Simulation summary

Calculations on wurtzite CdS in P6₃mc (+1.5% shear strain between [0001] and [1-100]) with PBEsol yield a total energy per atom referenced to zero strain of 0.265 meV atom⁻¹ and a tangential stress of 0.225 GPa.
Calculations on tetragonal MgPt₂Si in I4/mmm (on the lattice of MgPt2Ga) with LDA (VWN) yield an electronic density of states near the Fermi level (within about 0.2 eV) of 0.712 states/eV per atom and an avg. Fermi velocity vF of 4.078 10⁵ m/s.
Calculations on cubic LiZrPtGa in F-43m (+4.5% biaxial strain in the (001) plane) with PET-MAD-S 1.6 (machine-learned potential) yield an average volume per atom of 16.3 Å³/atom.
With r²SCAN, we obtain for rhombohedral Cu₄Ni₂Sn₃Sb₃ in R32 (+3% biaxial strain in the (11-20) plane) a c-axis lattice parameter of 15.56 angstrom, a ρ_calc of 8.071 g/cm^3, a mean nearest-neighbor separation of 2.597 angstrom, a shortest Sn–X distance (X in the first shell) of 2.659 angstrom, a longest center-to-vertex distance in the Sn coordination polyhedron of 2.747 angstrom and a relative change in the (11-20) interplanar spacing of -2.909 %.
Calculations on tetragonal LiSr₂AsO in P4/mmm with r²SCAN yield an average volume per atom of 21.2 Å³/atom.
With HISS+SOC, we obtain for monoclinic La₃Bi₆SbAs₂ in C2/m (+1% biaxial strain in the (010) plane, other dimensions held) a calculated bandgap of 0.00 eV.
With PBEsol+SOC, we obtain for cubic Pd₃Rh in Pm-3m an electronic density of states near the Fermi level (within about 0.2 eV) of 1.819 states/eV per atom.
With PBEsol, we obtain for ScFeO3 in Amm2 (on the lattice of TiFeO3) a min. optical phonon freq. at Γ (imag. as negative) of 142.7 cm^-1.
Calculations on monoclinic Ba₂Ag₅BiSe₅S in Cm with PET-MAD-S 1.6+D3(BJ) (machine-learned potential) yield a transverse acoustic velocity vT in polycrystalline form of 1.684 km s⁻¹ and a θD from the mean sound velocity of 191.6 K.
With r²SCAN, we obtain for rhombohedral VZn₃Ga₃ in R-3m an average volume per atom of 15.5 Å³/atom.
Calculations on rhombohedral FrKF₂ in R-3m (-2.4% biaxial strain in the (0001) plane) with PBEsol yield a static k value of 8.5.
Calculations on monoclinic Sb₂Te₃ in P2₁/m with PBEsol yield a heat of formation of -0.08 eV per atom. When Sb2Te3 (rhombohedral, R-3m) is measured, the formation enthalpy is -56.5 kJ/mol (298 K).
Calculations on YTi2TaO8 in I-4m2 with PBEsol yield an elastic constant C13 of 128.7 GPa, an elastic constant C33 of 400.3 GPa, an elastic constant C44 of 40.56 GPa, a VRH Poisson's ratio of 0.357, an aggregate compressional wave velocity VP of 7.091 km s⁻¹ and a transverse acoustic velocity vT in polycrystalline form of 3.347 km s⁻¹.
With r²SCAN, we obtain for BeCd3Se2Te2 in Cmm2 a ρ_calc of 5.534 g/cm^3, a mean nearest-neighbor separation of 2.488 angstrom, a lattice parameter a of 8.583 angstrom, a length of lattice vector b of 8.727 angstrom, a c-axis lattice parameter of 6.084 angstrom and a ⟨d⟩ from the Be site to its 4 NNs of 2.388 angstrom.
Calculations on hexagonal BaGeAs in P-6m2 with PET-MAD-S 1.6 (machine-learned potential) yield a bulk elastic modulus of 44 GPa.
With PET-OMat-S (machine-learned potential), we obtain for AlB2-type ScZn₂ (-3% biaxial strain in the (0001) plane) (remark: without LO-TO splitting) a highest phonon wavenumber at q = 0 (without LO–TO splitting) of 244 cm^-1.